Within r2SCAN+rVV10, Cu2AuF8 (C2/m) is found to have a formation energy of -1.40 eV per atom.
Within HSE, C16H20O2P2 (P21/c) is found to have a calculated band gap of 3.40 eV.
monoclinic Fe5Co (C2/m, monoclinic) was studied in r²SCAN, where its states at the Fermi level per eV per atom of its element (Fe 3d) equals 0.48 and its states at the Fermi level per eV per atom of its element (Co 3d) equals 0.20.
Within r2SCAN+U, ZnNiAs2O7 (P21/c) is found to have a volume of 12.1 Å³ per atom.
Within r²SCAN, tetragonal Sc2MnSi2 (P4/mbm, tetragonal) is found to have an elastic constant (C11) of 173 GPa, an elastic constant (C12) of 33.6 GPa, an elastic constant (C13) of 69.4 GPa, an elastic constant (C33) of 196 GPa, an elastic constant (C44) of 101 GPa and an elastic constant (C66) of 93.3 GPa.
monoclinic CaV(PO4)2 (C2/m, monoclinic) was studied in r2SCAN+U, where its bulk modulus equals 83 GPa.
Within r2SCAN+rVV10, monoclinic PaSnSe3 (P21/m, monoclinic) is found to have a hole mass (at 10° from c) of 3.7 m_e, a hole mass (at 10° from the normal to the bc plane) of 22 m_e and a hole mass (along b) of 29 m_e.
Within r2SCAN+U, Li4CrPaO6 (C2) is found to have a sizes of spin moments (with spin-orbit coupling, Cr) of 2.41 μB.
Within r2SCAN+U, monoclinic CuSbBO5 (C2/c, monoclinic) is found to have an energy above hull of 95 meV/atom, a density of 5.51 g/cm³ and a formation energy with spin-orbit coupling of -1.677 eV/atom.
Within r²SCAN, monoclinic Sc4Si2C (C2/m, monoclinic) is found to have an electrons per atom (filled shells, Sc 3d) of 1.9, a band centre from the Fermi level (filled shells, Sc 3d) of -2.05 eV, an electrons per atom (filled shells, Si 3p) of 3.2, a band centre from the Fermi level (filled shells, Si 3p) of -2.88 eV, an electrons per atom (filled shells, C 2p) of 3.5 and a band centre from the Fermi level (filled shells, C 2p) of -2.50 eV.
Within r²SCAN, BaAg2GaGe (P4/nmm) is found to have a plasma frequency of 4.47 eV, a rms Fermi velocity of 5.94 ×10⁵ m/s, a resistivity times mean free path of 15.5 ×10⁻¹⁶ Ω m², a lowest plasma frequency of 3.55 eV, a highest plasma frequency of 4.87 eV and a resistivity times mean free path along best axis of 12.9 ×10⁻¹⁶ Ω m².
Sc4MgAg3 (Pmmm) was studied in r²SCAN, where its permittivity at 633 nm (ε1) equals -2.7 and its permittivity at 633 nm (ε2) equals 10.
Within r²SCAN, hexagonal BaGaSi (P63/mmc, hexagonal) is found to have a states at the Fermi level per eV per atom of its element (Ba 5d) of 0.67, a states at the Fermi level per eV per atom of its element (Ga 4s) of 0.018, a states at the Fermi level per eV per atom of its element (Ga 4p) of 0.29 and a states at the Fermi level per eV per atom of its element (Si 3p) of 0.16.
Within r²SCAN, Y4ZnIn3 (P4/mmm) is found to have a unscreened plasma energy of free electrons of 3.11 eV, a least unscreened plasma energy over polarisations of 2.51 eV, a lowest plasmon of 12.55 eV, a plasmonic quality −ε1/ε2 at 633 nm of 0.06, a sunlight absorbed by an opaque piece of 42 % and a daylight through a 10 nm film of 19 %.
tetragonal Ho2Au2In (P4/mbm, tetragonal) was studied in r²SCAN (remark: metallic, and in good metals electrons carry most of the heat), where its electronic thermal conductivity by Wiedemann Franz at 300 K equals 17 W/(m K), its bulk over shear modulus equals 2.54, its longitudinal sound speed equals 3.42 km/s, its transverse sound speed equals 1.74 km/s, its mean sound speed equals 1.95 km/s, its Debye temperature equals 204 K and its minimum lattice thermal conductivity equals 0.48 W/(m K).
monoclinic Pd4AgSn (C2/m, monoclinic) was studied in r²SCAN, where its states at Fermi level with spin-orbit coupling equals 0.39 per eV per atom.